Calculated properties

K2HgPo2 in Ibam by r²SCAN+rVV10 => volume 39.9 Å³ per atom
CdMg₂O₃ in Cc, #9 by DFT (r2SCAN) => gap slope with pressure 21.8 meV/GPa, calculated gap slope with log volume -2.57 eV, calculated least direct gap slope with log volume -2.74 eV, hydrostatic bulk modulus 118 GPa
Sc4TiNi5 in P4/mmm by DFT (r2SCAN) => bulk modulus 125 GPa
Mn₂VB₄ in Immm, #71 by DFT (r2SCAN) => absorption of a small sphere in water (400 to 700 nm) 14 μm²/μm³, absorption of a small sphere in water (700 to 1350 nm) 4.6 μm²/μm³
IrCa₃N₃ in Cmcm, #63 by DFT (r2SCAN) => unscreened plasma energy of free electrons 1.51 eV, least unscreened plasma energy over polarisations 0.69 eV, lowest plasmon 5.18 eV, sunlight absorbed by an opaque piece 75 %, daylight through a 10 nm film 79 %, width of hyperbolic range 0.21 eV
GaIn₃Zr₅ in P6₃/mcm, #193 by DFT (r2SCAN) => states at the Fermi level per eV per atom of its element (Zr 4d) 0.94, states at the Fermi level per eV per atom of its element (In 5s) 0.021, states at the Fermi level per eV per atom of its element (In 5p) 0.36, states at the Fermi level per eV per atom of its element (Ga 4s) 0.006, states at the Fermi level per eV per atom of its element (Ga 4p) 0.15
HgBePO4 in Pna21 by DFT (r2SCAN) => electrons per atom (filled shells, Hg 5d) 9.9, band centre from the Fermi level (filled shells, Hg 5d) -5.99 eV, electrons per atom (filled shells, P 3p) 1.1, band centre from the Fermi level (filled shells, P 3p) -6.52 eV, electrons per atom (filled shells, O 2p) 5.0, band centre from the Fermi level (filled shells, O 2p) -4.16 eV
NpY₃Tl₄Se₈ in R3̄m, #166 by r²SCAN+rVV10 => field gradient Vzz (Y) 1.02 ×10²¹ V/m², field gradient's asymmetry (Y) 0.27
Rb2MnZrS4 in Fddd by r²SCAN+rVV10 => mean Bader charge (Rb) 0.84 e, mean Bader charge (Mn) 1.14 e, mean Bader charge (Zr) 1.98 e, mean Bader charge (S) -1.20 e
Zn₄Sc in I4/mmm, #139 by DFT (r2SCAN) => electrons per atom (filled shells, Sc 3d) 2.2, band centre from the Fermi level (filled shells, Sc 3d) -1.56 eV, electrons per atom (filled shells, Zn 3d) 10, band centre from the Fermi level (filled shells, Zn 3d) -7.59 eV
GaCu₁₄Si in Amm2, #38 by DFT (r2SCAN) => states at the Fermi level per eV per atom of its element (Cu 3d) 0.10, states at the Fermi level per eV per atom of its element (Ga 4s) 0.12, states at the Fermi level per eV per atom of its element (Ga 4p) 0.33, states at the Fermi level per eV per atom of its element (Si 3p) 0.37
Li2Al(CO3)(PO4) in P21/m by DFT (r2SCAN) => distance to the next valence band 0.04 eV